When Ir6LiAl5 (Cmmm) is calculated with r²SCAN, the computed band gap is 0.00 eV.
When monoclinic Au6In5 (C2/m, no. 12) ([100] axis strained uniaxially by -3%) is calculated with HSE, the computed band gap is 0.00 eV.
We ran HSE06+D3(BJ) on trigonal Sb2Ga2SSe5 (P-3m1, no. 164) (under uniaxial strain of +1% in the [11-20] direction, other dimensions fixed) and found that its computed band gap is 0.00 eV.
We ran LAK on cubic Pt7Cu (Fm-3m, no. 225) ([111] axis strained uniaxially by +2%) and found that its computed band gap is 0.00 eV.
When LiAlO2 (P63/mmc) is calculated with MS-PBEl, the computed band gap is 4.45 eV.
When tetragonal Ga4P3Sb (I-42m, no. 121) is calculated with B3LYP, the computed band gap is 1.97 eV.
When MoReS2Te2 (Cm) (+3.6% shear strain between [001] and [010]) is calculated with HSE03, the computed band gap is 0.00 eV.
When monoclinic ThSnTe3 (P21/m, no. 11) is calculated with SCAN, the computed band gap is 0.87 eV.
We ran vdW-DF-C09 on triclinic Ag4Cd2Si2SeSTe6 (P1, no. 1) and found that its computed band gap is 0.27 eV.
When PdTe2Br6 (P-1) (at 2 GPa) is calculated with MS-B86bl, the computed band gap is 0.83 eV.
We ran HISS on tetragonal Lu4ZrAg5 (P4/mmm, no. 123) (+5.4% shear, axes [001] and [110]) and found that its computed band gap is 0.00 eV.
When trigonal Cd2Zn4S5Te (P3, no. 143) ((0001) biaxial strain, ε = -4.5%) is calculated with HSE, the computed band gap is 2.52 eV.